Simulation summary

| formula | space group | functional | remark | result |
|---|---|---|---|---|
| NaZnSO4F | C2/c | GW (G0W0@r²SCAN) | - | calculated bandgap energy 7.85 eV |
| Al3RhMg2 | P63/mmc, no. 194 | PET-OMat-S (machine-learned potential) | - | lowest zone-centre optic mode frequency (negative when imaginary) 61.81 cm-1 |
| In2AlPd9 | Immm, no. 71 | DFT-r2SCAN | - | lattice constant a 4.130 Å; b 7.300 Å; cell parameter along the c axis 12.36 Å; D_calc 10.83 g/cm3; mean NN distance 2.694 Å; shortest In nearest-neighbour distance 2.799 Å |
| AlYSi2 | P-3m1, no. 164 | SevenNet-l3i5 (machine-learned potential) | without LO-TO splitting | top zone-centre optical mode 310 cm-1 |